Computed values

Within r²SCAN+rVV10, Ca2SnI6 (P-3m1, #164) is found to have a ρ of 4.39 g/cc, an E_hull (compound itself excluded from the hull) of 1 meV per atom and a cohesive energy E_c of 3.25 eV per atom.